According to PBEsol, the (110) surface of Ga2NP in Pmc21 (6.1 Å film) has an E_surf of 0.75 J/m².

According to MACE-MPA-0 (machine-learned potential), the (110) surface of Sc3Se2S2 in C2/m (7.0 Å film) has an E_surf of 0.70 J/m².